Calculated properties

K4P2S6·4H2O (P21/c) by r2SCAN → bulk modulus divided by modulus of rigidity 2.32, longitudinal sound velocity vL 4.05 km/s, transverse sound velocity 2.12 km/s, Debye-averaged speed of sound 2.37 km/s, Debye temperature (ΘD) 275 K, minimum lattice thermal conductivity 0.70 W/(m K)
Fe5Co3 (Cmmm) by r2SCAN (remark: metallic, and in good metals electrons carry most of the heat) → bulk modulus divided by modulus of rigidity 1.67, longitudinal sound velocity vL 6.63 km/s, transverse sound velocity 3.83 km/s, Debye-averaged speed of sound 4.25 km/s, Debye temperature (ΘD) 562 K, minimum lattice thermal conductivity 1.6 W/(m K)
Co5MnSe8 (F-43m) by r2SCAN → bulk modulus divided by modulus of rigidity 2.02, longitudinal sound velocity vL 4.80 km/s, transverse sound velocity 2.62 km/s, Debye-averaged speed of sound 2.92 km/s, Debye temperature (ΘD) 330 K, minimum lattice thermal conductivity 0.80 W/(m K)
Ba4Zn3Ga (Pmm2) by r2SCAN (remark: metallic, and in good metals electrons carry most of the heat) → bulk modulus divided by modulus of rigidity 2.24, longitudinal sound velocity vL 2.79 km/s, transverse sound velocity 1.48 km/s, Debye-averaged speed of sound 1.65 km/s, Debye temperature (ΘD) 151 K, minimum lattice thermal conductivity 0.30 W/(m K)
nickelskutterudite (NiAs3) (Im-3) by r2SCAN (remark: metallic, and in good metals electrons carry most of the heat) → bulk modulus divided by modulus of rigidity 1.81, longitudinal sound velocity vL 5.26 km/s, transverse sound velocity 2.97 km/s, Debye-averaged speed of sound 3.30 km/s, Debye temperature (ΘD) 375 K, minimum lattice thermal conductivity 0.90 W/(m K)
Sc3RhIr2 (P-3m1) by r2SCAN (remark: metallic, and in good metals electrons carry most of the heat) → bulk modulus divided by modulus of rigidity 2.40, longitudinal sound velocity vL 5.05 km/s, transverse sound velocity 2.61 km/s, Debye-averaged speed of sound 2.92 km/s, Debye temperature (ΘD) 341 K, minimum lattice thermal conductivity 0.88 W/(m K)
Co2P (Pnma) by r2SCAN (remark: metallic, and in good metals electrons carry most of the heat) → bulk modulus divided by modulus of rigidity 2.36, longitudinal sound velocity vL 6.43 km/s, transverse sound velocity 3.34 km/s, Debye-averaged speed of sound 3.74 km/s, Debye temperature (ΘD) 507 K, minimum lattice thermal conductivity 1.5 W/(m K)
CeSi5 (Immm) by r2SCAN (remark: metallic, and in good metals electrons carry most of the heat) → bulk modulus divided by modulus of rigidity 1.42, longitudinal sound velocity vL 6.21 km/s, transverse sound velocity 3.74 km/s, Debye-averaged speed of sound 4.13 km/s, Debye temperature (ΘD) 474 K, minimum lattice thermal conductivity 1.1 W/(m K)
LaScAl4 (R-3m) by r2SCAN (remark: metallic, and in good metals electrons carry most of the heat) → bulk modulus divided by modulus of rigidity 1.47, longitudinal sound velocity vL 6.13 km/s, transverse sound velocity 3.66 km/s, Debye-averaged speed of sound 4.05 km/s, Debye temperature (ΘD) 441 K, minimum lattice thermal conductivity 1.0 W/(m K)
ordered GaSb0.5P0.5 (I-42d) by r2SCAN → bulk modulus divided by modulus of rigidity 1.52, longitudinal sound velocity vL 5.05 km/s, transverse sound velocity 2.99 km/s, Debye-averaged speed of sound 3.31 km/s, Debye temperature (ΘD) 341 K, minimum lattice thermal conductivity 0.73 W/(m K)
TbV4Fe8 (I4/mmm) by r2SCAN (remark: metallic, and in good metals electrons carry most of the heat) → bulk modulus divided by modulus of rigidity 1.89, longitudinal sound velocity vL 5.48 km/s, transverse sound velocity 3.06 km/s, Debye-averaged speed of sound 3.40 km/s, Debye temperature (ΘD) 425 K, minimum lattice thermal conductivity 1.1 W/(m K)
Zr6Au16Al7 (Fm-3m) by r2SCAN (remark: metallic, and in good metals electrons carry most of the heat) → bulk modulus divided by modulus of rigidity 2.40, longitudinal sound velocity vL 4.20 km/s, transverse sound velocity 2.17 km/s, Debye-averaged speed of sound 2.43 km/s, Debye temperature (ΘD) 278 K, minimum lattice thermal conductivity 0.70 W/(m K)
SrLaPd4Ge4 (P4/mmm) by r2SCAN (remark: metallic, and in good metals electrons carry most of the heat) → bulk modulus divided by modulus of rigidity 2.51, longitudinal sound velocity vL 4.35 km/s, transverse sound velocity 2.22 km/s, Debye-averaged speed of sound 2.49 km/s, Debye temperature (ΘD) 274 K, minimum lattice thermal conductivity 0.67 W/(m K)
SrCa8Sb6 (R-3) by r2SCAN+rVV10 → bulk modulus divided by modulus of rigidity 2.00, longitudinal sound velocity vL 3.90 km/s, transverse sound velocity 2.14 km/s, Debye-averaged speed of sound 2.38 km/s, Debye temperature (ΘD) 218 K, minimum lattice thermal conductivity 0.43 W/(m K)
La3Pd4Si2 (C2/m) by r2SCAN (remark: metallic, and in good metals electrons carry most of the heat) → bulk modulus divided by modulus of rigidity 4.19, longitudinal sound velocity vL 4.06 km/s, transverse sound velocity 1.73 km/s, Debye-averaged speed of sound 1.95 km/s, Debye temperature (ΘD) 206 K, minimum lattice thermal conductivity 0.52 W/(m K)
Ni2IrGe (P4/mmm) by r2SCAN (remark: metallic, and in good metals electrons carry most of the heat) → bulk modulus divided by modulus of rigidity 2.18, longitudinal sound velocity vL 5.44 km/s, transverse sound velocity 2.90 km/s, Debye-averaged speed of sound 3.24 km/s, Debye temperature (ΘD) 418 K, minimum lattice thermal conductivity 1.2 W/(m K)